Computed values

Zn$_{3}$Mg$_{2}$STe$_{4}$ [R3m, rhombohedral], (11$\bar{2}$0) biaxial strain, ε = +1% by hybrid DFT (HSE06) → calculated minimum direct band gap 2.011 eV
Al$_{3}$Ta$_{2}$Hf$_{2}$ [P6/mmm, hexagonal] by DFT-PBEsol → bulk modulus B$_{0}$ 149 GPa
NbTaTi$_{2}$C$_{4}$ [P4mm, tetragonal] by OFR2 → ΔE$_{f}$ -0.91 eV/atom
AlGaO$_{3}$ [R3m, rhombohedral], 2 GPa by PET-MAD-S 1.6+D3(BJ) (machine-learned potential) → V/N 9.6 Å³/atom
MgHg2Zn3O6 [P3m1] by DFT (r2SCAN) → ΔE$_{f}$ -1.32 eV/atom
NiCu [R-3m] by PBEsol+DMFT → calculated band-gap energy 0.00 eV
spinel titanium(IV) sulfide by PET-OMAD-S (machine-learned potential) → bulk modulus B$_{0}$ 49 GPa; vs lab value: TiS2 (P-3m1): bulk modulus = 45.9 GPa
SrCoF6 [R-3m], +1.5% uniaxial strain along [1-100] by PET-OMat-S (machine-learned potential) (remark: without LO-TO splitting) → highest-frequency Γ mode without LO–TO splitting 579 cm-1
ordered Ba$_{0.75}$Sr$_{0.25}$ [P$\bar{6}$m2, hexagonal] by HISS → D(E) averaged from about 0.2 eV below to about 0.2 eV above E$_{F}$ 1.255 states/eV per atom
TiCoGe [P-62m], +2.4% biaxial strain in the (0001) plane by PET-OMat-S (machine-learned potential) → lowest ω$_{opt}$(Γ) (< 0 if imaginary) 28.45 cm-1
Sn$_{8}$AuAg [C222, orthorhombic], (100) biaxial strain, ε = +1% by DFT (r2SCAN) (remark: without LO-TO splitting) → highest-frequency Γ mode without LO–TO splitting 131 cm-1
Zr$_{2}$La$_{3}$N$_{4}$ [P$\bar{3}$m1, trigonal] by DFT (LDA) (remark: doubtful: it includes the strain energy of another functional's geometry) → ΔE$_{f}$ -1.64 eV/atom